DFT results

Ge3La5 (No. 193); HSE06+D3; lattice constant a: 8.883 Å; lattice constant c: 6.750 Å [measured: a = 8.96, c = 6.8 Å (hexagonal)]
LiEuPSe4 (Ama2); vdW-DF-cx; spin moment of Eu: 6.72 μB